Simulation summary

Task: estimate the DFT-r2SCAN result for cubic Ru [Fm-3m] (under a constant hydrostatic pressure of 8 GPa, in tension along [100], other stresses relaxed, stress and strain counted from the hydrostatic state).
Answer: σ<sub>true</sub> at 1% tensile strain 3.58 GPa, σ<sub>true</sub> at 2.5% tensile strain 8.71 GPa, σ<sub>true</sub> at 5% tensile strain 17.7 GPa and σ<sub>true</sub> at 7.5% tensile strain 26.3 GPa